Crystal; Space group; System; Functional; Remark; Result
gamma-TiH; #131; -; r2SCAN; the lattice has imaginary phonons at 295 K in one or more functionals; "a-axis lattice constant 2.947 angstrom; length of lattice vector c 4.558 angstrom"
layered hexagonal GaN alloyed with Lu (16.7% of the cation sublattice), flat layers imposed; -; epitaxially strained to the (0001) plane of the wurtzite phase at +2% biaxial strain, single Ga40Lu8N48 SQS; r2SCAN; not checked against measurements; "unit-cell parameter a 3.338 angstrom; unit-cell dimension along the c axis 4.890 angstrom"